Computed values

HSE06 predicts that a (001)-oriented La3GeS2 surface (space group Immm) (12.5 Å thick film) has a density of electronic states g(E) within roughly 0.2 eV on either side of the Fermi level of 0.291 states/eV per atom.
rev-vdW-DF2 predicts that a neutral Zn vacancy (site 2 of 3) in ordered SrZn2In0.5Al1.5 (space group P-4m2) (30-atom supercell, elemental reference states) (remark: doubtful: it includes the strain energy of another functional's geometry) has a formation enthalpy of 1.15 eV.